Computed values

Within r²SCAN+rVV10, the reaction Ge-H* + ZnEt2 → Ge-Et* + ZnHEt (ligand's swap with surface hydrogen) on H-saturated Ge(100)-(2×1) dimer surface, one H per dimer atom (1.28 nm² surface cell) is found to have a Ge-C distance at the transition state (a bond that the reaction forms) of 2.67 Å, a Zn-H distance at the transition state (a bond that the reaction forms) of 1.64 Å, a Ge-H distance at the transition state (a bond that the reaction breaks) of 1.92 Å, a Zn-C distance at the transition state (a bond that the reaction breaks) of 2.10 Å and a lower bound on the transition state's imaginary frequency of 124 cm-1.